With GW (G₀W₀@PBEsol), we obtain for AlGa₃N₄ (P3m1, #156) (under uniaxial strain of -0.8% in the [0001] direction) a calculated band gap of 3.69 eV. Measurements on Al0.25Ga0.75N (alloy) find an optical gap of 4.2 eV (film, nanostructure, 10 K, approximate absorption edge, waveguide layer in GaN quantum dot heterostructure, photoluminescence excitation).
With PBE+U, we obtain for spinel cadmium cobaltite a formation enthalpy of -1.35 eV/atom.
With revPBE+D3(BJ), we obtain for anti-CdCl2-type dicesium oxide (biaxially strained by -2.25% in the (0001) plane) an electron band mass of 0.36 m_0.
Calculations on HgCdS₂ (P4̄m2, #115) (+2% [110] uniaxial strain, lateral dimensions fixed) with MACE-MPA-0 (machine-learned potential) yield an energy relative to the unstrained structure of 1.984 meV atom⁻¹ and a uniaxial normal stress (compression negative) of 1.180 GPa.
Calculations on Bi₂Y (Cmce, #64) ([001], [100] shear strain component = +5.4%) with PET-MAD-S 1.6 (machine-learned potential) yield an energy relative to the unstrained structure of 4.528 meV atom⁻¹ and a shear stress τ of 0.879 GPa.
With PET-OMAD-S (machine-learned potential), we obtain for In3AlAsSb3 (Pmm2) a bulk modulus B of 45 GPa.
Calculations on Mo3ReS8 (Imm2) (-2% biaxial strain in the (010) plane) with rev-vdW-DF2 yield a D(E) averaged from about 0.4 eV below to about 0.4 eV above EF of 0.230 states/eV per atom, an energy relative to the unstrained structure of 10.57 meV atom⁻¹ and an average in-plane normal stress (+ tensile, − compressive) of -4.835 GPa.
With PBEsol, we obtain for TaWZrC₃ (P3m1, #156) a ρ of 12.15 g/cm3, an average nearest-neighbor distance ⟨dNN⟩ of 2.216 Å, a lattice constant a of 3.165 Å, a lattice constant c of 7.750 Å and a ⟨dNN⟩ (Zr site, 6-fold coordination) of 2.304 Å.